crystal	space group	case	theory	remark	vacuum work function [eV]
(10-10)-oriented intermetallic CeAgPb surface	P6$_3$mc, #186	4.2 Å thick	LDA	-	4.38
(010)-oriented Sr$_2$Ni$_2$As$_2$N surface	C2/m, #12	9.9 Å thick	HSEsol	-	3.84
(100)-oriented intermetallic ZnAl surface	P4/nmm, #129	12.7 Å thick	HSE06	-	4.00
(110)-oriented intermetallic Sc$_5$Pd$_4$Au surface	P4/mmm, #123	9.2 Å thick	HSE12	-	3.50
(100) ThCr2Si2-type Fe2HoSi2 surface	I4/mmm	3.9 Å thick	PBEsol	-	4.23
(110)-oriented intermetallic TaCu$_2$Al surface	P4mm, #99	4.0 Å thick	HISS	-	4.36
(11-20)-oriented Hf$_2$CSb surface	P6$_3$/mmc, #194	8.4 Å thick	PBEsol	-	4.10
CrFe3Ir4	I4/mmm	(100) surface, 9.3 Å film	BEEF-vdW	doubtful	5.16
NiAgIn2	Imm2	(010) surface, 10.8 Å film	HSE06	doubtful	4.17
(101)-oriented intermetallic MnFe$_4$Ni$_5$ surface	P4/m, #83	8.9 Å thick	HSE06	-	3.84
(110)-oriented intermetallic Sc$_4$FeGa$_3$ surface	P4/mmm, #123	11.3 Å thick	HSE06	-	3.97
MnRhTe	F-43m	(110) surface, 10.7 Å film	r2SCAN	-	4.46